When Mo(110) on LaScO3(010) (orthorhombic perovskite structure) is calculated with r²SCAN+rVV10 with HSE06 band edges, the electron barrier is 2.21 eV.